Calculated properties

reaction AlH3(N(CH3)3)* → AlH2(N(CH3)3)* + H* on Ir(111) precovered with 11.6 Al per nm², in-plane cell area 1.03 nm² by RPBE//rev-vdW-DF2 (remark: the surface itself rearranges; the search may have missed a lower arrangement of the layer; no saddle, as the path falls straight to the products; the top lies below the separated reactants or products) -> energy of the highest point on the proposed path relative to the gas-phase reactant -0.59 eV
the reaction Al(CH3CH(CH2)CH3)3* → Al(CH3CH(CH2)CH3)2* + CH3CH(CH2)CH3* on Al-terminated θ-CuAl2(001) precovered with 1.6 CH3CH(CH2)CH3 per nm², 1.83 nm² cell by RPBE//rev-vdW-DF2 (remark: counts from the reactant's rearranged layer; the top may be too high, as its layer is in a higher form than the reactant's; no saddle, as the path falls straight to the products) -> energy of the highest point on the proposed path relative to the gas-phase reactant 0.99 eV
dissociation of adsorbed SiH₃F into adsorbed SiH₂F and H on Rh(111) by r²SCAN+rVV10//rev-vdW-DF2 (remark: the same calculation in rev-vdW-DF2 missed its lab check; it probably has a faster way to split; no saddle was found on the path; the slab's lower magnetic state isn't used; a reactant or product has no intact minimum; further bonds break past the saddle) -> energy of the highest point on the proposed path relative to the gas-phase reactant -0.19 eV
Al(C₂H₅)₃(ads) → Al(C₂H₅)₂(ads) + C₂H₅(ads) on NiAl(110) (Al/Ni termination, Al precoverage 12.8 nm⁻²), in-plane cell area 0.94 nm² by r²SCAN+rVV10//rev-vdW-DF2 (remark: the same calculation in rev-vdW-DF2 missed its lab check on clean surfaces' barriers; no saddle, as the path falls straight to the products) -> energy of the highest point on the proposed path relative to the gas-phase reactant -1.38 eV
H₂O₂_ad → 2 OH_ad on Mo(110) by rev-vdW-DF2 (remark: this method missed its lab check; no saddle, as the path falls straight to the products; a reactant or product has no intact minimum) -> energy of the highest point on the proposed path relative to the gas-phase reactant -1.93 eV
reaction Zn(Me-amd)(C2H5)* → Zn(C2H5)* + Me-amd* on Cu(111), Me-amd: N,N'-dimethylacetamidinate by r²SCAN+rVV10//rev-vdW-DF2 (remark: the same calculation in rev-vdW-DF2 missed its lab check; no saddle, as the path falls straight to the products; a reactant or product has no intact minimum) -> energy of the highest point on the proposed path relative to the gas-phase reactant -2.35 eV
loss of one O atom from adsorbed RuO₄ to the Ru(0001) surface, leaving RuO₃* and O*, at a hydrogen precoverage of 7.9 atoms per nm², in-plane cell area 1.02 nm² by r²SCAN+rVV10//rev-vdW-DF2 (remark: the same calculation in rev-vdW-DF2 missed its lab check on clean surfaces' barriers; no saddle, as the path falls straight to the products; the top lies below the separated reactants or products) -> energy of the highest point on the proposed path relative to the gas-phase reactant -5.08 eV
the reaction Si3H8* → SiH3SiH2SiH2* + H* on Si-terminated MnP-type RhSi(011) (axes b < a < c) by RPBE//rev-vdW-DF2 (remark: it probably has a faster way to split; no saddle, as the path falls straight to the products) -> energy of the highest point on the proposed path relative to the gas-phase reactant 0.24 eV
scission of surface-bound Al(CH₃)₂F into surface-bound Al(CH₃)F and CH₃ on W(110) by RPBE//rev-vdW-DF2 (remark: no saddle, as the path falls straight to the products; the top lies below the separated reactants or products) -> energy of the highest point on the proposed path relative to the gas-phase reactant -1.00 eV
Br₂* → 2 Br* on Si-terminated tetragonal WSi₂(112) by optB88-vdW//rev-vdW-DF2 (remark: the same calculation in rev-vdW-DF2 missed its lab check; no saddle, as the path falls straight to the products; a reactant or product has no intact minimum) -> energy of the highest point on the proposed path relative to the gas-phase reactant -2.56 eV
Br transfer from adsorbed SiBr₂ to the Si/Ti-terminated C54-TiSi₂(131) surface (unit cell with a < b < c) to give SiBr* and Br* by r²SCAN+rVV10//rev-vdW-DF2 (remark: the same calculation in rev-vdW-DF2 missed its lab check; no saddle, as the path falls straight to the products; a reactant or product has no intact minimum) -> energy of the highest point on the proposed path relative to the gas-phase reactant -4.10 eV
MoO₂Cl₂* → MoO₂Cl* + Cl* on Si-terminated tetragonal MoSi₂(112) with 8.1 Cl/nm² preadsorbed, in-plane cell area 1.24 nm² by rev-vdW-DF2 (remark: this method missed its lab check on clean surfaces' barriers; the layer has a lower arrangement that the search missed; the surface itself rearranges; the layer rearranges into a higher form than its reference, and a lower one may exist; may include a further rebuilding of the surface; no saddle was found on the path) -> energy of the highest point on the proposed path relative to the gas-phase reactant -0.60 eV, highest energy along the proposed pathway minus the clean-surface value, both relative to the gas phase 2.18 eV
the reaction I2* → 2 I* on Al-terminated Al3Ti(110) by rev-vdW-DF2 (remark: this method missed its lab check; no saddle, as the path falls straight to the products; a reactant or product has no intact minimum) -> energy of the highest point on the proposed path relative to the gas-phase reactant -2.69 eV
Zn(C₂H₅)(acac)(ads) → Zn(C₂H₅)(ads) + acac(ads) on Ni(111), acac: acetylacetonate by RPBE//rev-vdW-DF2 (remark: no saddle was found on the path) -> energy of the highest point on the proposed path relative to the gas-phase reactant 0.51 eV
SiClI₃* dissociation to SiI₃* + Cl* over Si-terminated TiSi(210) (lattice constants b < c < a) by rev-vdW-DF2 (remark: this method missed its lab check; an earlier saddle may be higher; it probably has a faster way to split; no saddle was found on the path) -> energy of the highest point on the proposed path relative to the gas-phase reactant -2.33 eV
surface reaction AlH(CH₃)F_ads → Al(CH₃)F_ads + H_ads on IrAl(110), Al/Ir termination by rev-vdW-DF2 (remark: this method missed its lab check; no saddle was found on the path) -> energy of the highest point on the proposed path relative to the gas-phase reactant -2.94 eV
the reaction CH3I* → CH3* + I* on Hf/N-terminated HfN(100) by r²SCAN+rVV10//rev-vdW-DF2 (remark: the same calculation in rev-vdW-DF2 missed its lab check; no saddle, as the path falls straight to the products; a reactant or product has no intact minimum) -> energy of the highest point on the proposed path relative to the gas-phase reactant -1.19 eV
the reaction SiHI3* → SiHI2* + I* on Si-terminated ZrSi2(021) (axes c < a < b) by RPBE//rev-vdW-DF2 (remark: no saddle, as the path falls straight to the products; the top lies below the separated reactants or products) -> energy of the highest point on the proposed path relative to the gas-phase reactant 0.46 eV
reaction HCl* → Cl* + H* on Sc/Si-terminated ScSi(010) (axes c < a < b) by optB88-vdW//rev-vdW-DF2 (remark: the same calculation in rev-vdW-DF2 missed its lab check; probably too high; no saddle, as the path falls straight to the products; a reactant or product has no intact minimum) -> energy of the highest point on the proposed path relative to the gas-phase reactant -0.57 eV
the reaction Si2H6* → 2 SiH3* on Si-terminated TaSi2(10-12) by RPBE//rev-vdW-DF2 (remark: it probably has a faster way to split; no saddle, as the path falls straight to the products) -> energy of the highest point on the proposed path relative to the gas-phase reactant -0.21 eV
Al(CH₃)₃(ads) → Al(CH₃)₂(ads) + CH₃(ads) on CoAl(110) (Al/Co termination, Al precoverage 14.3 nm⁻²), in-plane cell area 0.91 nm² by optB88-vdW//rev-vdW-DF2 (remark: the same calculation in rev-vdW-DF2 missed its lab check on clean surfaces' barriers; no saddle, as the path falls straight to the products; DFT didn't follow the whole path; the top lies below the separated reactants or products) -> energy of the highest point on the proposed path relative to the gas-phase reactant -1.41 eV
dissociation of adsorbed Mo(N(CH₃)₂)4 into adsorbed Mo(N(CH₃)₂)3 and N(CH₃)₂ on Si-terminated Mo₃Si(110) by rev-vdW-DF2 (remark: this method missed its lab check; no saddle was found on the path) -> energy of the highest point on the proposed path relative to the gas-phase reactant -1.00 eV
Al(CH₃)₂I* ⟶ Al(CH₃)₂* + I* at the Al-terminated (110) facet of γ-phase TiAl by rev-vdW-DF2 (remark: this method missed its lab check; no saddle, as the path falls straight to the products; a reactant or product has no intact minimum; further bonds break past the saddle) -> energy of the highest point on the proposed path relative to the gas-phase reactant -1.35 eV
surface reaction Si₃H₈_ads → SiH₃SiH₂SiH₂_ads + H_ads on CoSi(100), Co/Si termination by optB88-vdW//rev-vdW-DF2 (remark: the same calculation in rev-vdW-DF2 missed its lab check; it probably has a faster way to split; no saddle was found on the path) -> energy of the highest point on the proposed path relative to the gas-phase reactant -2.94 eV